Computed values

Crystal  Case  Method  Remark  Result
CH2COH adsorbed on the Rh(111) surface  -  r2SCAN+rVV10//rev-vdW-DF2  the same calculation in rev-vdW-DF2 missed its lab check; the slab's lower magnetic state isn't used  formation energy referenced to gas-phase CH4, H2O and H2 2.04 eV
gas-phase reaction WO2(OMe)2 → WO2(OMe) + OMe  -  a collision-limit estimate on CCSD(T)//PBE0-D3(BJ)  not checked against measurements  log₁₀ of the upper-bound high-pressure-limit rate coefficient in s⁻¹ at 200 °C -29.9; log₁₀ of the upper-bound high-pressure-limit rate coefficient in s⁻¹ at 300 °C -21.3; log₁₀ of the upper-bound high-pressure-limit rate coefficient in s⁻¹ at 400 °C -15.3
anatase-type TiO2 doped with 1 Ti-site Dy and 1 O-site F per 8 formula units  most stable configuration found, fully relaxed cell, Cm symmetry, parent anatase axes a ≤ b  LDA  the same calculation in PBEsol on the r2SCAN+rVV10 structure missed its lab check; the anatase cell is probably only metastable  aa component of the electronic dielectric tensor 5.78; electronic dielectric constant ε∞ along b 6.27; electronic (ion-clamped) permittivity along c 5.68
the reaction SiH2N(C(CH3)(NCH3))(CH3)* → SiHN(C(CH3)(NCH3))(CH3)* + H* on Ru(0001)  -  rev-vdW-DF2  -  Si-H bond length in the transition state (breaking bond) 2.21 Å; imaginary frequency of the transition state (magnitude, rigid slab) 361 cm⁻¹; net Bader charge on the adsorbate in the activated complex -0.12 e
amorphous In2O3  O atom (neighbours In at 2.15 Å (which has 6 O), In at 2.18 Å (5 O), In at 2.24 Å (4 O), In at 2.42 Å (5 O); 2.91 Å from the defect) at an O vacancy holding one H (charge +1; as H on metal; the missing O was bonded to 3 In; nearest metals In at 1.9 Å, In at 2.0 Å, In at 2.9 Å, In at 3.6 Å and In at 3.7 Å)  LAK ΔSCF on r2SCAN geometries  not checked against measurements; a learned potential made the glass; without the cell's charged background, about 0.2 eV higher per unit of positive charge  oxygen 1s core-level binding energy minus its mean value in the film without defects 0.32 eV
gas-phase ion-pair formation e⁻ + TiEtCl3 → TiCl3⁻ + C2H5⁺ + e⁻  -  CCSD(T)//ωB97X-D3(BJ)  not checked against measurements; some of this molecule's thresholds have a large triples correction  thermochemical onset at 0 K 8.44 eV
diamond cubic Si  iron interstitial neighboring a substitutional boron atom (Fe_i–B_Si), charge +1, spin 2, about Cs symmetry, nucleus: B with 4 Si at 2.10 to 2.17 Å and 1 Fe at 2.17 Å, part of the defect, 2.17 Å from the atom with the most spin  HSE06  in a test radical the isotropic part was over 25% off the all-electron value  principal ¹¹B hyperfine coupling constant of smallest magnitude -3.19 MHz; principal ¹¹B hyperfine coupling constant with the second-largest absolute value -4.66 MHz; largest-magnitude principal value of the ¹¹B hyperfine tensor -5.87 MHz; core-polarization correction to the ¹¹B Fermi-contact hyperfine coupling -1.72 MHz
reaction TiCl4* + SiCl3* → TiCl3* + SiCl4* on Si-terminated C49-TiSi2(021) (axes a < c < b)  -  harmonic transition-state theory on r2SCAN+rVV10//rev-vdW-DF2  the same calculation in rev-vdW-DF2 missed its lab check on barriers; the path may rise further; only an estimate, as no saddle converged; further bonds break past the saddle  log10 of the forward reaction rate per site in s⁻¹ at unit coverages and 200 °C 11.7; log10 of the forward reaction rate per site in s⁻¹ at unit coverages and 300 °C 11.8; log10 of the forward reaction rate per site in s⁻¹ at unit coverages and 400 °C 11.8
CH3CH2C(O)CCHC adsorbed on Mo(110)  -  rev-vdW-DF2  -  net adsorbate charge (Bader partitioning of the electron density) -2.09 e; ΔΦ (after minus before adsorption) at one adsorbate per 1.12 nm² -0.49 eV; upper end of the adsorbate's harmonic vibrational spectrum 3019 cm⁻¹
bare m-ZrO2(-111) surface  N atom (bonded to 2 C, and to Zr of the surface) of intact adsorbed pyridine, θ = 0.75 nm⁻²  r2SCAN+rVV10  -  bonded N–C distance 1.34 Å; N(adsorbate)-Zr(surface) bond distance 2.41 Å; height along the surface normal, measured from the adsorbate-free slab's topmost heavy atom 1.1 Å
reaction TiI* + H* → Ti* + HI* on Si-terminated TiSi(210) (axes b < c < a)  -  optB88-vdW//rev-vdW-DF2  this method puts whole depositions too far uphill  ΔE_rxn (species adsorbed separately) 2.19 eV
a-InGaZnO4 obtained at a quenching rate of 270 K ps⁻¹  O atom (neighbours Ga at 1.87 Å (which has 4 O), Ga at 1.88 Å (4 O), Zn at 2.01 Å (3 O); 2.83 Å from the defect) at an O vacancy (charge +1; the missing O was bonded to 1 In and 3 Zn; nearest metals In at 1.6 Å, Zn at 1.9 Å, Zn at 2.3 Å, Zn at 2.4 Å and Ga at 3.6 Å)  r2SCAN  not checked against measurements; a learned potential made the glass; this form is never the stable one in HSE06  oxygen-17 isotropic hyperfine coupling (HFC) -39.7 MHz; principal ¹⁷O hyperfine coupling constant of smallest magnitude -27.2 MHz; intermediate-magnitude ¹⁷O A-tensor principal component -27.2 MHz; largest-magnitude principal component of the oxygen-17 hyperfine interaction -64.8 MHz